amorphous InGaZnO_x (In/Ga/Zn molar ratio 3/1/1), In atom (neighbours O at 2.10, 2.17, 2.18, 2.18 and 2.26 Å; nearest metal In at 3.27 Å), melt-quench model no. 8, without defects | r2SCAN ΔSCF (remark: not checked against measurements; a learned potential made the glass) | In 3d binding energy relative to the average for indium in the defect-free film 0.43 eV
amorphous In-Ga oxide (In:Ga = 3:1), In atom (neighbours O at 2.10, 2.10, 2.21, 2.27 and 2.50 Å; H at 1.84 Å; nearest metal Ga at 3.10 Å; 1.84 Å from the defect) at interstitial H (charge -1; as H on metal; nearest metals In at 1.8 Å, In at 2.3 Å, Ga at 2.4 Å, Ga at 2.6 Å and Ga at 2.9 Å) | r2SCAN ΔSCF (remark: not checked against measurements; a learned potential made the glass; it may ionize in a larger cell; usually not the lowest form at this charge; without the cell's charged background, about 0.2 eV higher per unit of positive charge) | In 3d binding energy relative to the average for indium in the defect-free film -0.61 eV
amorphous InGaZnO_x (In/Ga/Zn molar ratio 4/1/1), In atom (with a share of the trapped electrons; neighbours O at 2.06, 2.18 and 2.20 Å; nearest metal In at 2.79 Å; 2.01 Å from the defect) at an O vacancy (charge 0; the missing O was bonded to 4 In; nearest metals In at 2.0 Å, In at 2.1 Å, In at 2.5 Å, In at 2.7 Å and Ga at 3.4 Å) | HSE06 ΔSCF on r2SCAN geometries (remark: not checked against measurements; a learned potential made the glass) | In 3d binding energy relative to the average for indium in the defect-free film -0.20 eV
amorphous SiO2 on amorphous InGaZnO4, In atom (bonded to 5 O at 2.00 to 2.47 Å and 1 S at 2.60 Å; bonded to the added S; 0.3 Å into the amorphous SiO2 from the interface) at an O vacancy with added S (charge 0; 0.7 Å into the amorphous InGaZnO4 from the interface) in a stack | r2SCAN ΔSCF on HSE06 geometries (remark: atoms' shifts narrowly missed their lab check; one small model of the interface) | In 3d binding energy shift with respect to the same atom without the defect -0.04 eV